Q: What does DFT-PBEsol give for Cu2Cd3P10 (R3m) (+1% uniaxial strain along [1-100])?
A: The theoretical E_g^dir is 0.988 eV.